Simulation summary

antipolar Pbca HfO2 (210) slab in vacuum (3 cation layers), pristine surface, indexed using lattice parameters 10.0, 5.2 and 5.0 Å; LDA on r²SCAN+rVV10 geometries (remark: not checked against measurements; it may have no barrier to the lower form; only metastable); magnitude of the vacuum potential step across the slab 0.25 eV
surface reaction SiHBr3_ads → SiHBr2_ads + Br_ads on tetragonal MoSi2(110) terminated by both Mo and Si atoms; rev-vdW-DF2 (remark: this method missed its lab check; it probably has a faster way to split; the saddle is mainly another motion than the bond's breaking; further bonds break past the saddle); activation energy from the adsorbed reactant 0.27 eV; TS energy vs. gas-phase reactant -2.14 eV
α-Al2O3 in R-3c, rhombohedral, nitrogen interstitial, μ_tot(q = 0) = 1 μB, μ_tot(q = -1) = 0 μB, q = -1 in a metastable atomic configuration; HISS; configuration-coordinate difference ΔQ between the q = 0 and q = -1 equilibrium geometries 1.61 amu^½ Å; maximum displacement of any atom between the q = 0 and q = -1 geometries 0.21 Å
clean C(001)-2×1 (diamond), neutral Sn atom on C's site, 1.01 nm² surface cell; HSE06-D3(BJ)//r²SCAN+rVV10 (remark: r2SCAN+rVV10 missed its lab check; includes a rearrangement of the surface); E_seg, 9th → 3rd layer, between dimer rows (negative if favorable) -4.20 eV; segregation energy from the ninth to the fourth atomic layer (under a dimer row), negative if favourable 1.90 eV
cubic AlRh in Pm-3m, cubic, sulfur diffusing interstitially; RPBE + harmonic transition-state theory on rescaled r²SCAN geometries and vibrations (remark: not checked against measurements; the small cell strains the interstitial, raising its energy; the small cell strains the saddle, raising its energy; most of the impurity would be trapped at vacancies, so a measured diffusivity would be lower); log10 diffusivity (m²/s, T = 100 °C) -14.4; log10 diffusivity (m²/s, T = 400 °C) -11.0; log10 diffusivity (m²/s, T = 800 °C) -9.5; apparent activation energy of the diffusion coefficient at 400 °C 0.55 eV; common logarithm of the diffusion frequency factor D₀ in m²/s at 400 °C -6.9
a shorted capacitor of polar (Pca21) Hf0.5Zr0.5O2 (111) between Ru(0001) electrodes, 6 cation planes thick, ordered alloy, hcp Ru strained to fit the film, abrupt single-domain model, polarization counted from cubic fluorite, with V in place of all the outermost cations and 1/2 O added for each outermost cation at its top interface; r²SCAN+rVV10 (remark: not checked against measurements; sensitive to spin); ΦBn(P↑) − ΦBn(P↓), averaged over both interfaces 0.20 eV
HfO4Zr in Pc, monoclinic, aluminum substituting for hafnium neighboring lanthanum substituting for zirconium, polar orthorhombic phase, Hf and Zr in alternate (001) planes, charge -1, spin 1/2, about C1 symmetry, nucleus: La with 8 O at 2.32 to 2.75 Å, part of the defect, 2.5 Å from the atom with the most spin; PBEsol on HSE06 geometries (remark: this charge is never the stable one); integrated spin magnetization in the atom's Voronoi volume 0.015 electrons
bilayer of MoSiGeN4 (N-Ge-N-Mo-N-Si-N from the bottom) on MoSiGeN4 (N-Si-N-Mo-N-Ge-N from the bottom) midway between AbBcBbA BaAcAaB and AbBcBbA CbBaBbC stacking, registry given bottom first, anions in caps; optB86b-vdW (remark: not checked against measurements); relative energy with respect to AbBcBbA BaAcAaB stacking 28.05 meV per unit cell; distance from the top atomic plane of the lower layer to the bottom atomic plane of the upper layer 2.967 Å
I-adsorbed ZrN(100) (θ = 2.4 I/nm², initially adsorbate-free surface), reaction I(g) → I(surface), 0.84 nm² surface cell; rev-vdW-DF2//r²SCAN+rVV10 (remark: not checked against measurements); ΔEr averaged over coverage from 0 to this value -3.47 eV
dissociation of adsorbed CNH2 into adsorbed NH2 and adsorbed carbon on the Si-terminated HfSi(210) surface (axis setting b < c < a); harmonic transition-state theory on optB88-vdW//rev-vdW-DF2 (remark: the same calculation in rev-vdW-DF2 missed its lab check on barriers; the surface itself rearranges); common logarithm of the rate constant of the back reaction in s⁻¹ per site, at 300 °C and unit coverages 1.4
exchange reaction SiH3N(CH3)2(g) + SiF4(g) → SiH2FN(CH3)2(g) + SiHF3(g); PBE0-D3(BJ)//ωB97X-D3(BJ) (remark: not checked against measurements); ΔHr(T = 298 K) -13.1 kJ/mol
hydroxylated wurtzite ZnO(10-10) with 3.0 terminal OH, 3.0 bridging OH and 3.0 H2O per nm², surface O atom (bonded to H and Zn, and to Zr of the adsorbate; donating an H bond to O; level with the adsorbate-free surface's top heavy atom; one of 2 alike) beside the adsorbed product of the step O-H* + ZrCl4 → O-ZrCl3* + HCl, coverage 0.75 × 10¹⁴ cm⁻²; r²SCAN on r²SCAN+rVV10 geometries (remark: the product may have lower forms); ground-state partial charge on O from Bader analysis -1.33 e; Bader charge on core-ionised O, counting the hole's positive charge -0.85 e; highest minus lowest initial-state O 1s core-level shift (CLS) among like atoms 0.32 eV
amorphous In-Ga-Zn oxide (In:Ga:Zn = 1:3:2), O atom (bonded to 1 In and 3 Zn; 3.33 Å from the defect) at interstitial H (charge +1; as a hydroxyl; nearest metals Ga at 2.4 Å, Zn at 2.6 Å, In at 3.0 Å, Ga at 3.1 Å and Zn at 3.3 Å); HSE06 on r²SCAN geometries (remark: such values missed their lab check; a learned potential made the glass); ¹⁷O quadrupole coupling constant (C_Q) -2.56 MHz
short-circuited RuAl(110)/Hf0.5Zr0.5O2(001)/RuAl(110) capacitor with a ferroelectric Pca2_1 film, 8 cation planes thick, ordered alloy, CsCl-type RuAl strained to fit the film, abrupt single-domain model, polarization counted from cubic fluorite, with 1 O removed for each outermost cation at its top interface, polarized away from the top interface; PBEsol with a finer k-mesh on r²SCAN+rVV10 geometries (remark: not checked against measurements; includes any change in the interface's reconstruction); energy relative to the stoichiometric interface (O2 reference at 0 K, uncorrected) 3.62 eV per O removed
amorphous InGaZnO4 surface with OH at an areal density of 6.9 nm⁻², C atom (bonded to N and 3 C; C-N 1.52 Å, C-C 1.53 Å) of intact adsorbed SiH2(NHtBu)2, coverage 0.43 × 10¹⁴ cm⁻²; HSE06 ΔSCF on r²SCAN+rVV10 geometries (remark: not checked against measurements; one small patch, and a learned potential made the glass; the surface is metastable, as it has a lower form; a bond of the surface opens); core-level C 1s binding-energy shift (relative to C bonded to N and 3 C in gaseous SiH2(NHtBu)2) -0.39 eV
the gas-phase ligand exchange AlF3 + SnCl4 → AlClF2 + SnCl3F; collision-limit rate theory on ωB97M-V//ωB97X-D3(BJ) (remark: not checked against measurements; no saddle was found, and the real rate may be far lower); upper limit to log₁₀ k at 100 °C (high-pressure limit, k in cm³ molecule⁻¹ s⁻¹) -15.8; upper limit to log₁₀ k at 200 °C (high-pressure limit, k in cm³ molecule⁻¹ s⁻¹) -14.1; upper limit to log₁₀ k at 300 °C (high-pressure limit, k in cm³ molecule⁻¹ s⁻¹) -13.0; upper limit to log₁₀ k at 400 °C (high-pressure limit, k in cm³ molecule⁻¹ s⁻¹) -12.3
shorted capacitor of monoclinic (P21/c) Hf0.5Zr0.5O2 (001) between Ni(001) electrodes, 8 cation planes thick, ordered alloy, clamped to the polar phase's lattice, twofold axis a along the polar phase's long axis, fcc Ni strained to fit the film, abrupt single-domain model; RPBE on r²SCAN+rVV10 geometries (remark: not checked against measurements); ΔE vs. the same capacitor with a polar film -114 meV per formula unit; areal interface-plus-field energy relative to the polar capacitor -0.39 J/m^2
amorphous In-Ga-O with In:Ga = 1:5, Ga atom (bonded to 5 O at 1.86 to 2.17 Å), non-defective cell, melt-quench realization 4; r²SCAN (remark: such values missed their lab check; a learned potential made the glass); ⁷¹Ga quadrupolar coupling constant C_Q 34.3 MHz; ηQ 0.77
the aqueous oxidation of the Ge-Ge bond of Ge(OGeH3)2(GeH3)-GeH3 (a cluster model of germanium under its native oxide) by HO2⁻, 3 further explicit waters, etchant at 1 mol/L, multistep oxidation; LC-ωPBE-D3(BJ)/SMD//B3LYP-D4 (remark: this method missed its lab check; the change with temperature is unreliable; ωB97M-V's barriers for Ge and SiGe are far above those from measured etch rates); per-bond log10 TST rate (rate in s⁻¹) for 1 M etchant at T = 80 °C -3.6
bare (10-10) face of beta-Si3N4, Cl atom (bonded to Si of the surface; one of 2 alike) of reacted ZrCl4 (split into Cl2Zr (on N and Si) and 2 × Cl (on Si)), coverage 0.76 × 10¹⁴ cm⁻²; PBEsol ΔSCF on r²SCAN+rVV10 geometries (remark: not checked against measurements; other products may be lower); Cl 2p3/2 core-electron binding energy shift (ΔCEBE) relative to Cl bound to Zr in an isolated ZrCl4 molecule -0.73 eV
B diffusion along the fcc Ir Σ3[1-10](111) STGB; GGA-PBEsol (remark: the same calculation in r2SCAN missed its lab check); total activation energy for diffusion along [1-10] 1.88 eV; total activation energy for diffusion along [11-2] 1.88 eV; change in diffusion activation energy from bulk to boundary (direction of lowest activation energy) -0.62 eV; activation energy in the easiest direction minus the bulk value, plus the segregation energy -0.61 eV
GaAs (space group F-43m) doped with 6.9×10²⁰ cm⁻³ Zr occupying 3.12% of the Ga sublattice, periodic charge-neutral doping, pristine r2SCAN lattice constants; r²SCAN (remark: not checked against measurements); theoretical strain-only band gap change ΔEg on doping -0.079 eV
interstitial B near the interface of amorphous Al2O3 on amorphous InGaZn4O7, 1.2 Å into the amorphous InGaZn4O7 from interface 1, bonded to 3 O at charge +3, bonded to 3 O at charge +1; r²SCAN (remark: one site in one model; a metastable level in HSE06; the glass itself may hold the carrier; includes a wider rearrangement of the stack; not converged with the cell's size; its depth differs with its charge; the same calculation in HSE06 missed its lab check); thermodynamic transition level ε(+2/+1) relative to the valence band maximum of amorphous InGaZn4O7 0.80 eV
Co(iPr-dad)2 adsorbed on Co/Si-terminated CoSi(100) precovered with 0.6 iPr-dad per nm², 1.56 nm² cell, iPr-dad: 1,4-diisopropyl-1,4-diazabutadiene; rev-vdW-DF2; shortest interfacial C–Co bond, adsorbate C to surface Co 2.20 Å; longest C-C bond length in the adsorbate 1.53 Å; longest cobalt-nitrogen bond length in the adsorbate 1.90 Å; longest carbon-nitrogen bond length in the adsorbate 1.48 Å
BHN(C(CH3)(NCH3))(CH3)* → Me-amd* + BH* on the Co(0001) surface, Me-amd: N,N'-dimethylacetamidinate; harmonic transition-state theory on RPBE//rev-vdW-DF2; log10 k_fwd (s⁻¹) at 200 °C 7.3; log10 k_fwd (s⁻¹) at 300 °C 8.5; log10 k_fwd (s⁻¹) at 400 °C 9.3; common logarithm of the rate constant of the back reaction in s⁻¹ per site, at 300 °C and unit coverages 8.3
iPr-dad adsorbed on Al-terminated NiAl(100), iPr-dad: 1,4-diisopropyl-1,4-diazabutadiene; rev-vdW-DF2 (remark: this method missed its lab check on binding energies); ΔG_ads (harmonic approximation, 200 °C, 10 Pa) -2.63 eV; ΔG_ads (harmonic approximation, 300 °C, 10 Pa) -2.31 eV; ΔG_ads (harmonic approximation, 400 °C, 10 Pa) -1.99 eV
a-HfSiO4, reaction Hf-O + CH3OH → Hf-OCH3 + H-O of one molecule with one Hf-O bond, one bond chosen as representative, 2.02 Å long, coordination 6 O at the attacked Hf and 3 Hf at the leaving O, angles to the bond at that O 113° and 147°; rev-vdW-DF2 on r²SCAN+rVV10 geometries (remark: barely checked against measurements; a learned potential made the glass; other bonds change too; probably about 0.2 eV too low, to judge by coupled cluster on molecules; the search is unsure in glasses with a metal; includes the molecule's move from another atom, where it may react more easily; the attacked bond doesn't fully break); reaction barrier measured from the molecule's most stable state beside the bond 0.78 eV
trigonal CW2 in P-31m, trigonal, zinc diffusing interstitially; optB86b-vdW on r²SCAN geometries (remark: not checked against measurements); migration energy in the (001) plane 1.60 eV; Em (3D) 2.90 eV; solution energy at the highest saddle point, relative to bulk Zn 5.62 eV
aqueous cleavage of the Si-O bond of Si-OH at a corner of the cage Si4O6, whose other corners bear H (a cluster model of SiO2) by F⁻, explicit solvation by 3 further H2O, 1 mol dm⁻³ etchant, associative mechanism as an alternative to the lowest route found; LC-ωPBE-D3(BJ)/SMD//B3LYP-D4 (remark: this method missed its lab check); Gibbs free energy barrier at 25 °C (largest rise from the reactants or any preceding minimum) 124.4 kJ/mol
elementary step H2* → 2 H* on the Si-terminated (111) surface of CoSi2 bearing 9.9 preadsorbed Cl per nm², surface cell area 1.12 nm²; RPBE//rev-vdW-DF2 (remark: the surface itself rearranges; the layer rearranges into a lower form than its reference; the layer has a lower arrangement that the search missed; the barrier may be too high, as the path starts above the reactants' lowest state; counts from the reactant's rearranged layer; the top may be too high, as its layer is in a higher form than the reactant's; may include a further rebuilding of the surface; DFT didn't follow the whole path); activation energy from the adsorbed reactant 2.06 eV
one helium atom introduced into the amorphous WSi2 structure, mean of the supercells, without zero-point correction; RPBE on rescaled r²SCAN geometries (remark: not checked against measurements; a most stable site has a host atom moved to another place, and a lower one may have been missed; a learned potential made the glass); ΔE_sol,min per atom (He gas reference) 1.31 eV
gaseous Zn(allyl)Cl, name: (allyl)chlorozinc; binary-encounter-Bethe (BEB) theory on Hartree-Fock orbitals with an ωB97M-V threshold (remark: this method missed its lab check); maximum total electron-impact ionization cross section 13.0 Å²